[r2SCAN] Zn11NiY(041) surface (space group #12), without spin polarization: surface energy γ = 1.27 J/m2
[r2SCAN] AlNiHf(121) surface (space group #74), without spin polarization: surface energy γ = 2.17 J/m2
[r2SCAN] Al3Co2La(20-21) surface (space group #191): surface energy γ = 1.38 J/m2
[r2SCAN] Ga3FeZn8O9N3(1-10) surface (space group #1): surface energy γ = 1.19 J/m2
[r2SCAN] MgCdHf2N4 (space group P2/c), (110) surface: surface energy γ = 1.28 J/m2
[r2SCAN+rVV10] MoV6Se11S3(0001) surface (space group #146): surface energy γ = 0.19 J/m2
[r2SCAN] Ga3LaSrO7(311) surface (space group #35): surface energy γ = 1.13 J/m2
[r2SCAN] Ru2O5(20-1) surface (space group #15): surface energy γ = 1.09 J/m2
[r2SCAN] Al7Zn5Os4Dy3(10-10) surface (space group #194): surface energy γ = 1.37 J/m2
[r2SCAN] Mo4Ti3(10-17) surface (space group #166): surface energy γ = 2.50 J/m2
[r2SCAN+rVV10] Bi4Na3Te8(01-13) surface (space group #164): surface energy γ = 0.36 J/m2
[r2SCAN] ThAl2SrO6(101) surface (space group #123): surface energy γ = 1.72 J/m2
[r2SCAN] Sc2B3C (space group Fmmm), (101) surface: surface energy γ = 2.34 J/m2
[r2SCAN+rVV10] CaCs3H5(120) surface (space group #71): surface energy γ = 0.30 J/m2
[r2SCAN] RuSrSi2(010) surface (space group #63): surface energy γ = 0.86 J/m2
[r2SCAN] Mo5TaTe8(10-11) surface (space group #144): surface energy γ = 0.28 J/m2
[r2SCAN] ordered MgTe0.5S0.5(102) surface (space group #122): surface energy γ = 0.48 J/m2
[r2SCAN+rVV10] AuI (space group Cmcm), (130) surface (remark: perhaps lowered by a distortion): surface energy γ = 0.15 J/m2
[r2SCAN] Ta4Al4NdSr7O24(111) surface (space group #215): surface energy γ = 1.49 J/m2
[r2SCAN+rVV10] beta-MgMoO4 (space group C2/m), (110) surface: surface energy γ = 0.45 J/m2
[r2SCAN+rVV10] W5N6(11-21) surface (space group #193): surface energy γ = 3.15 J/m2
[r2SCAN] In2Cr3O12 (space group R-3), (11-20) surface, no spin: surface energy γ = 0.56 J/m2
[r2SCAN] Nb3Bi2S6(0001) surface (space group #193): surface energy γ = 0.40 J/m2
[r2SCAN] Mg4Po3Se(102) surface (space group #121): surface energy γ = 0.34 J/m2
[r2SCAN] Zn3Ge5Re4O6N10(0001) surface (space group #160) (remark: may be polar): surface energy γ = 1.80 J/m2
[r2SCAN+U] TaNiLaSrO6(11-1) surface (space group #7): surface energy γ = 1.42 J/m2
[r2SCAN] HfNi2Zn3 (space group P6/mmm), (11-20) surface, no spin: surface energy γ = 1.68 J/m2
[r2SCAN] Nb3BiAgNa11O16(20-1) surface (space group #8): surface energy γ = 0.53 J/m2
[r2SCAN] Ta3Ga2N (space group P4132), (221) surface: surface energy γ = 1.97 J/m2
[r2SCAN] Mo3B2(111) surface (space group #127): surface energy γ = 3.07 J/m2
[r2SCAN] Ba3Ca2Ge3 (space group Cmcm), (011) surface: surface energy γ = 0.54 J/m2
[r2SCAN] BiNa3O4(021) surface (space group #13): surface energy γ = 0.76 J/m2